BeZnTe₂ (space group Pmn2₁) | DFT (r2SCAN) (remark: signs depend on the cell's orientation) | nonlinear optical coefficient d33: 32.6 pm/V | nonlinear optical coefficient d32: -10.2 pm/V | nonlinear optical coefficient d31: -9.27 pm/V
ZnCdTe₂ (space group R3m) | DFT (r2SCAN) (remark: signs depend on the cell's orientation) | nonlinear optical coefficient d33: 85.3 pm/V | nonlinear optical coefficient d22: -48.5 pm/V | nonlinear optical coefficient d31: -32.5 pm/V
Ga₂Zn₃CdAg₂S₈ (space group P1) | DFT (r2SCAN) (remark: signs depend on the cell's orientation) | nonlinear optical coefficient d16: -0.22 pm/V | nonlinear optical coefficient d23: 0.19 pm/V | nonlinear optical coefficient d14: 0.18 pm/V | nonlinear optical coefficient d33: 0.01 pm/V
RuBi₁₂O₂₀ (space group I23) | DFT (r2SCAN) (remark: signs depend on the cell's orientation) | nonlinear optical coefficient d14: -21.4 pm/V
In₂ZnTeS₃ (space group P1) | DFT (r2SCAN) (remark: signs depend on the cell's orientation) | nonlinear optical coefficient d13: -2.17 pm/V | nonlinear optical coefficient d33: 2.06 pm/V | nonlinear optical coefficient d31: 0.39 pm/V | nonlinear optical coefficient d16: -0.04 pm/V
MgGa2Te4 (space group I-4) | DFT (r2SCAN) (remark: signs depend on the cell's orientation) | nonlinear optical coefficient d14: 70.1 pm/V | nonlinear optical coefficient d31: -18.0 pm/V
PrP3O9·3H2O (space group P-6) | DFT (r2SCAN) (remark: signs depend on the cell's orientation) | nonlinear optical coefficient d22: -0.24 pm/V | nonlinear optical coefficient d11: -0.09 pm/V
Ca4GeSe5 (space group I4) | DFT (r2SCAN) (remark: signs depend on the cell's orientation) | nonlinear optical coefficient d33: 41.5 pm/V | nonlinear optical coefficient d31: 7.20 pm/V
LiSr₃Be₃B₃O₉F₄ (space group R3m) | DFT (r2SCAN) (remark: signs depend on the cell's orientation) | nonlinear optical coefficient d22: 1.12 pm/V | nonlinear optical coefficient d33: 0.46 pm/V | nonlinear optical coefficient d31: -0.04 pm/V
AlSrGeH (space group P3m1) | DFT (r2SCAN) (remark: signs depend on the cell's orientation) | nonlinear optical coefficient d33: 187 pm/V | nonlinear optical coefficient d31: 33.4 pm/V | nonlinear optical coefficient d22: 18.8 pm/V
HfCaSi₂O₇ (space group C2) | DFT (r2SCAN) (remark: signs depend on the cell's orientation) | nonlinear optical coefficient d22: -0.93 pm/V | nonlinear optical coefficient d14: -0.84 pm/V | nonlinear optical coefficient d23: 0.57 pm/V | nonlinear optical coefficient d16: 0.08 pm/V
3R-WSe₂ (space group R3m) | DFT (r2SCAN) (remark: signs depend on the cell's orientation) | nonlinear optical coefficient d22: -19.8 pm/V | nonlinear optical coefficient d33: -11.7 pm/V | nonlinear optical coefficient d31: -2.96 pm/V
KLiSO4 (space group P31c) | DFT (r2SCAN) (remark: signs depend on the cell's orientation) | nonlinear optical coefficient d33: 0.73 pm/V | nonlinear optical coefficient d31: -0.47 pm/V | nonlinear optical coefficient d11: 0.41 pm/V
Ga₂Se₂S (space group Cc) | DFT (r2SCAN) (remark: signs depend on the cell's orientation) | nonlinear optical coefficient d33: -38.1 pm/V | nonlinear optical coefficient d31: 12.0 pm/V | nonlinear optical coefficient d32: 9.47 pm/V | nonlinear optical coefficient d11: -2.50 pm/V | nonlinear optical coefficient d13: -1.34 pm/V | nonlinear optical coefficient d12: -1.17 pm/V
Be₂Rb₂Si₂O₇ (space group Pnn2) | DFT (r2SCAN) (remark: signs depend on the cell's orientation) | nonlinear optical coefficient d32: 0.13 pm/V | nonlinear optical coefficient d31: -0.09 pm/V | nonlinear optical coefficient d33: 0.04 pm/V
Na₃POS₃ (space group Cmc2₁) | DFT (r2SCAN) (remark: signs depend on the cell's orientation) | nonlinear optical coefficient d31: 2.64 pm/V | nonlinear optical coefficient d32: 1.27 pm/V | nonlinear optical coefficient d33: -0.73 pm/V
Nowotny–Juza MgLiAs | DFT (r2SCAN) (remark: signs depend on the cell's orientation) | nonlinear optical coefficient d14: -16.3 pm/V
Sb₆O₅F₈ (space group P1) | DFT (r2SCAN) (remark: signs depend on the cell's orientation) | nonlinear optical coefficient d11: 3.07 pm/V | nonlinear optical coefficient d33: 2.71 pm/V | nonlinear optical coefficient d22: -1.93 pm/V | nonlinear optical coefficient d31: 1.70 pm/V | nonlinear optical coefficient d32: 1.46 pm/V | nonlinear optical coefficient d13: 1.11 pm/V
K3AsS3 (space group P213) | DFT (r2SCAN) (remark: signs depend on the cell's orientation) | nonlinear optical coefficient d14: -0.50 pm/V
KNaTeO₃·3H₂O (space group P31c) | DFT (r2SCAN) (remark: signs depend on the cell's orientation) | nonlinear optical coefficient d33: -0.74 pm/V | nonlinear optical coefficient d31: -0.15 pm/V | nonlinear optical coefficient d11: 0.05 pm/V
WO₃ (space group P2₁2₁2₁) | DFT (r2SCAN) (remark: signs depend on the cell's orientation) | nonlinear optical coefficient d14: -0.29 pm/V
BaZn₂B₂O₆ (space group P2₁2₁2₁) | DFT (r2SCAN) (remark: signs depend on the cell's orientation) | nonlinear optical coefficient d14: 0.30 pm/V
Se₂S (space group P1) | DFT (r2SCAN) (remark: signs depend on the cell's orientation) | nonlinear optical coefficient d23: 1.28 pm/V | nonlinear optical coefficient d13: -0.99 pm/V | nonlinear optical coefficient d31: 0.71 pm/V | nonlinear optical coefficient d12: -0.35 pm/V
AgI (space group F4̄3m) | DFT (r2SCAN) (remark: signs depend on the cell's orientation) | nonlinear optical coefficient d14: 5.67 pm/V
NaLa₂C₃O₉F (space group P6̄m2) | DFT (r2SCAN) (remark: signs depend on the cell's orientation) | nonlinear optical coefficient d22: 4.28 pm/V
Ti₃TeO₈ (space group P1) | DFT (r2SCAN) (remark: signs depend on the cell's orientation) | nonlinear optical coefficient d22: -5.29 pm/V | nonlinear optical coefficient d32: 3.13 pm/V | nonlinear optical coefficient d13: 2.88 pm/V | nonlinear optical coefficient d23: 2.51 pm/V | nonlinear optical coefficient d31: -2.34 pm/V | nonlinear optical coefficient d14: 0.95 pm/V
Sc₂Ba₃TeO₉ (space group P6₃mc) | DFT (r2SCAN) (remark: signs depend on the cell's orientation) | nonlinear optical coefficient d31: -0.63 pm/V | nonlinear optical coefficient d33: -0.35 pm/V
GaBiO₃ (space group Cm) | DFT (r2SCAN) (remark: signs depend on the cell's orientation) | nonlinear optical coefficient d11: -8.49 pm/V | nonlinear optical coefficient d12: -8.31 pm/V | nonlinear optical coefficient d32: 3.88 pm/V | nonlinear optical coefficient d33: 2.04 pm/V | nonlinear optical coefficient d13: 1.01 pm/V | nonlinear optical coefficient d31: 0.41 pm/V
Al₅Sb₃Se₃ (space group Pmm2) | DFT (r2SCAN) (remark: signs depend on the cell's orientation) | nonlinear optical coefficient d31: 28.3 pm/V | nonlinear optical coefficient d32: -26.3 pm/V | nonlinear optical coefficient d33: 6.45 pm/V
ZrGa₅La₃O₁₄ (space group P321) | DFT (r2SCAN) (remark: signs depend on the cell's orientation) | nonlinear optical coefficient d11: -2.05 pm/V
Sc₃BO₆ (space group Cmc2₁) | DFT (r2SCAN) (remark: signs depend on the cell's orientation) | nonlinear optical coefficient d33: -2.75 pm/V | nonlinear optical coefficient d31: 1.69 pm/V | nonlinear optical coefficient d32: 1.50 pm/V
TmAl3(BO3)4 (space group R32) | DFT (r2SCAN) (remark: signs depend on the cell's orientation) | nonlinear optical coefficient d11: -1.69 pm/V